DFT results

Q: What does rev-vdW-DF2 give for Al(C2H5)Cl adsorbed on the Al/Rh termination of RhAl(110)?
A: The shortest bond from adsorbate Al to surface Rh is 2.56 Å, the shortest bond from adsorbate Al to surface Al is 2.82 Å, the shortest bond from adsorbate Cl to surface Al is 2.50 Å, the Al-C bond length within the adsorbate is 1.97 Å, the C-H bond length within the adsorbate is 1.10 Å and the C-C bond length within the adsorbate is 1.53 Å.